Crystal	System	Method	Remark	Result
bare (10-10) surface of wurtzite ZnO	band of the Mo-O stretch of O bonded to Mo (one mode per cell) at the reacting site after the step MoO2Cl2 → MoO2Cl* + Cl*, simulation cell of 1.3 nm²	PBEsol	the product may have lower forms	mean internuclear distance r of the bonds taking part in the stretch 1.670 angstrom
reaction AlH3(N(CH3)3)* → AlH2(N(CH3)3)* + H* on Al/Ir-terminated IrAl(110) precovered with 2.9 CH2CHCH2 per nm²	A = 1.02 nm²	harmonic transition-state theory on r²SCAN+rVV10//rev-vdW-DF2	the same calculation in rev-vdW-DF2 missed its lab check on clean surfaces' barriers; a bond is so stretched that an adsorbate may be little more than its pieces; only an estimate, as no saddle converged; may be too fast, as any rise to the separated fragments isn't counted	log10 kf(200 °C) in s⁻¹ 8.3; log10 kf(300 °C) in s⁻¹ 9.2; log10 kf(400 °C) in s⁻¹ 9.7
alpha-quartz silicon dioxide	substitutional Mg impurity at the Si site adjacent to a Cu interstitial (Mg_Si–Cu_i), charge +2, spin 3/2, about C1 symmetry, nucleus: O with 1 Si at 1.62 Å, 1 Mg at 1.91 Å and 1 Cu at 1.92 Å, 3.24 Å from the atom with the most spin	DD-PBE0 on HSE06 geometries	-	¹⁷O isotropic hyperfine coupling constant -15.3 MHz; anisotropic part b of the ¹⁷O hyperfine interaction (A∥ = a_iso + 2b) -3.83 MHz; net spin within the atom's Voronoi cell 0.064 electrons
hydroxylated monoclinic HfO2(-111), with 2.3 terminal OH, 2.3 bridging OH and 2.3 H2O per nm²	C atom (bonded to H and 2 C, and to Hf of the surface) of intact adsorbed hexafluoroacetylacetone (enol), coverage 0.76 per nm²	r²SCAN ΔSCF on r²SCAN+rVV10 geometries	not checked against measurements; at best metastable, as a reacted form is lower; a bond of the surface opens	C 1s core-level shift relative to C bonded to H and 2 C in gas-phase Hhfac -2.73 eV; initial-state part of the C 1s shift (relative to C bonded to H and 2 C in gaseous Hhfac) -1.25 eV; final-state (screening) part of the C 1s shift (relative to C bonded to H and 2 C in gaseous Hhfac) -1.48 eV